Calculated properties

WNbO4 (Cmmm, #65) (+4.5% equibiaxial strain in (001), other strain components zero) was studied in rev-vdW-DF2, where its theoretical E_gap equals 0.00 eV.
Within r2SCAN+SOC, K2GaBO4 (F-43m, #216) is found to have a theoretical E_gap of 4.21 eV.
A sheet of HfVS3Se was studied in rev-vdW-DF2 (remark: doubtful), where its work function equals 5.58 eV.
Within PET-OMAD-S (machine-learned potential), ordered Mg0.4Cd0.2Zn0.4O (R3m, #160) (biaxially strained by +2.25% in the (10-10) plane) is found to have a strain energy per atom of 7.048 meV/atom and an average in-plane stress (σxx + σyy)/2 (tensile > 0) of 3.951 GPa.
AgAlSb4O12 (P2/m) was studied in SevenNet-l3i5 (machine-learned potential), where its minimum optical phonon frequency ω_min at the Γ point (imaginary modes negative) equals 13.38 1/cm.
ordered Ga0.5Al0.5As (P-3m1, #164) was studied in optB88-vdW, where its minimum optical phonon frequency ω_min at the Γ point (imaginary modes negative) equals 63.56 1/cm.
Mg3SnSe2Te2 (Pmmm, #47) was studied in GGA-PBE (remark: doubtful), where its density of electronic states g(E) within roughly 0.2 eV on either side of the Fermi level equals 0.089 states/eV per atom.
VReSe4 (P-6m2) (on the lattice of MoReSe4) was studied in PBE+D3(BJ), where its total magnetic moment per atom equals 0.16 μB per atom.